When the (202̄5) facet of intermetallic ZrTiVMn₃ (R3m) is calculated with r2SCAN, the surface energy γ is 2.23 J/m^2.

When the (112̄0) facet of niobium manganese cobalt silicide Nb₄Mn₆CoSi (P3̄m1) (spin polarisation off) is calculated with PBEsol, the surface energy γ is 3.20 J/m^2.

When the (331) facet of L21 MnCo₂As is calculated with r2SCAN, the surface energy γ is 1.73 J/m^2.

When the (101̄2) facet of intermetallic TiVGa (P6₃/mmc) is calculated with PBEsol, the surface energy γ is 2.27 J/m^2.

When the (112̄2) facet of intermetallic Y₄Mn₃Al₅ (P6̄m2) is calculated with r2SCAN, the surface energy γ is 1.35 J/m^2.

When the (110) facet of lanthanum technetium oxide La₂Tc₂O₇ (Fd3̄m) is calculated with r2SCAN, the surface energy γ is 1.23 J/m^2.

When the (021) surface of Mn3Ir (Cmcm) is calculated with r2SCAN, the surface energy γ is 2.04 J/m^2.

When the (10-11) surface of V2Cr2GaAl (P3m1) is calculated with r2SCAN, the surface energy γ is 2.10 J/m^2.

When the (211) facet of Cs₄(OCN)Cl₃ (I4mm) is calculated with r2SCAN, the surface energy γ is 0.15 J/m^2.

When the (211) facet of Be₄SiN₄ (P4̄3m) is calculated with r2SCAN, the surface energy γ is 2.55 J/m^2.

When the (100) surface of LaMoN3 (Ama2) is calculated with r2SCAN, the surface energy γ is 1.47 J/m^2.

We ran r2SCAN on the (103) facet of intermetallic ThMnCoSn₂ (P4/nmm) and found that its surface energy γ is 1.13 J/m^2.

We ran r2SCAN on the (111) facet of intermetallic ScAgSn (F4̄3m) and found that its surface energy γ is 1.34 J/m^2.

We ran r2SCAN on the (101) facet of vanadium tungsten germanide V₈WGe (I4₁/a) and found that its surface energy γ is 2.66 J/m^2.

When the (111) facet of zirconium rhodium silicide Zr₂Rh₃Si₄ (Cmce) is calculated with r2SCAN, the surface energy γ is 1.85 J/m^2.

We ran r2SCAN on the (101̄) facet of K₃Mg₄Ga₄(NO)F₂₄·H₂O (P1) (remark: may be polar) and found that its surface energy γ is 0.62 J/m^2.

We ran r2SCAN on the (102) facet of samarium chromium cobalt silicide SmCrCoSi₂ (P4/nmm) and found that its surface energy γ is 1.78 J/m^2.

We ran r2SCAN on the (102) surface of MgZnS2 (I-42d) and found that its surface energy γ is 0.60 J/m^2.

We ran r2SCAN on the (0001) surface of Ti6VFe5N2 (R-3m) and found that its surface energy γ is 2.21 J/m^2.

When the (001) facet of ordered Ba₀.₇₅Sr₀.₂₅LaV₂O₆ (P4/mmm) is calculated with r2SCAN (remark: may be polar), the surface energy γ is 1.17 J/m^2.

We ran r2SCAN on the (202̄1) facet of lithium manganese phosphide LiMnP (P6̄2m) and found that its surface energy γ is 0.76 J/m^2.

We ran r2SCAN on the (201) facet of BeB₉O₁₃(OH)₃ (P1) and found that its surface energy γ is 0.59 J/m^2.

We ran r2SCAN+rVV10 on the (100) surface of NaHgBi (Pnma) (remark: perhaps lowered by a distortion) and found that its surface energy γ is 0.31 J/m^2.

When the (110) facet of sodium chromium nitride NaCr₄N₄ (I4/m) is calculated with r2SCAN, the surface energy γ is 1.09 J/m^2.

We ran r2SCAN on the (100) facet of strontium cobalt germanide SrCoGe (I4₁md) and found that its surface energy γ is 0.96 J/m^2.

We ran r2SCAN+rVV10 on the (201) facet of BeAs₂O₆ (C2) and found that its surface energy γ is 0.86 J/m^2.

We ran r2SCAN+rVV10 on the (213̄1) facet of rubidium hafnium tungsten oxide Rb₂HfW₃O₁₂ (R3̄m) and found that its surface energy γ is 0.81 J/m^2.

When the (101̄2) facet of GeTc₂O₆ (P3̄1m) is calculated with r2SCAN, the surface energy γ is 1.25 J/m^2.

When the (101) surface of Cu2GaAl3P2Se4 (C2) is calculated with r2SCAN+rVV10, the surface energy γ is 0.81 J/m^2.

When the (111̄) facet of Na(H₂S)(SeH) (C2/m) is calculated with r2SCAN+rVV10, the surface energy γ is 0.12 J/m^2.

When the (010) surface of La2Pd3Pb5 (Cmc21) is calculated with r2SCAN, the surface energy γ is 0.61 J/m^2.

We ran r2SCAN+rVV10 on the (203) surface of K3TiTe3 (Cmce) and found that its surface energy γ is 0.28 J/m^2.